Te [P3<sub>1</sub>21, No. 152], substitutional In (InTe), 1/27 substitution by OFR2 (remark: doubtful: it includes the strain energy of another functional's geometry) → substitution energy E<sub>sub</sub> -0.19 eV
LaScZn2 [P4/mmm], Ca substituting for La, 1 in 8 by SevenNet-l3i5 (machine-learned potential) → substitution energy E<sub>sub</sub> 0.12 eV
stannite-type SnHgCu<sub>2</sub>Te<sub>4</sub>, Sc at the Sn position (ScSn), 1/4 substitution by DFT-PBEsol → substitution energy E<sub>sub</sub> -1.54 eV
SrCaSi4 [I-4m2], Na substituting for Ca, 1 in 5 by DFT-PBEsol → substitution energy E<sub>sub</sub> 1.77 eV
Pt<sub>3</sub>Sc<sub>2</sub>Ca [P4/mmm, No. 123], Ni at the Pt position (NiPt) (14-fold site), 1/12 substitution by WC (remark: doubtful: it includes the strain energy of another functional's geometry) → substitution energy E<sub>sub</sub> 1.64 eV
AlMo<sub>5</sub>Nb<sub>6</sub> [C2/m, No. 12], Sc at the Nb position (ScNb) (next to 2 Al, 6 Mo and 6 Nb), 1/12 substitution by DFT-HSE06 → substitution energy E<sub>sub</sub> 0.90 eV
Cd<sub>2</sub>MgSe<sub>3</sub> [P1, No. 1], Bi at the Se position (BiSe) (site 1 of 6), 1/12 substitution by DFT (LDA) (remark: doubtful: it includes the strain energy of another functional's geometry) → substitution energy E<sub>sub</sub> 2.97 eV
AgAu<sub>3</sub>La<sub>2</sub> [Fmmm, No. 69], Hg at the Au position (HgAu) (site 1 of 2), 1/18 substitution by r2SCAN+SOC (remark: doubtful: it includes the strain energy of another functional's geometry) → substitution energy E<sub>sub</sub> 0.31 eV
Ni<sub>2</sub>ZrSi<sub>2</sub> [I4/mmm, No. 139], Ru at the Si position (RuSi), 1/10 substitution by r2SCAN+rVV10+SOC → substitution energy E<sub>sub</sub> 2.77 eV
GaNa<sub>3</sub>F<sub>6</sub> [R-3, No. 148], Pb at the Ga position (PbGa), 1/4 substitution by DFT-HSE06 (remark: doubtful: it includes the strain energy of another functional's geometry) → substitution energy E<sub>sub</sub> 4.15 eV
orthorhombic PtSi [Pnma], In substituting for Pt, 1 in 16 by DFT-PBEsol (remark: doubtful) → substitution energy E<sub>sub</sub> 3.57 eV
Hf4SnSe8Te2 [P3m1], Br substituting for Te (site 1 of 2), 1 in 6 by rVV10 → substitution energy E<sub>sub</sub> -1.08 eV
ScAs [P6<sub>3</sub>/mmc, No. 194], Mg at the Sc position (MgSc), 1/16 substitution by SG4 → substitution energy E<sub>sub</sub> 2.16 eV
Ni<sub>2</sub>RhNb [Pmmn, No. 59], Pd at the Rh position (PdRh), 1/8 substitution by PET-MAD-S 1.6 (machine-learned potential) → substitution energy E<sub>sub</sub> 0.32 eV
Mn<sub>3</sub>Ta [P3m1, No. 156], Mo at the Ta position (MoTa) (next to 13 Mn and 3 Ta), 1/9 substitution by DFT-PBEsol (remark: not the ground state; doubtful) → substitution energy E<sub>sub</sub> 0.36 eV
Co<sub>3</sub>Fe<sub>5</sub>B<sub>8</sub> [Cm, No. 8], Zn at the Co position (ZnCo) (site 1 of 2), 1/6 substitution by DFT-r2SCAN (remark: doubtful) → substitution energy E<sub>sub</sub> 1.62 eV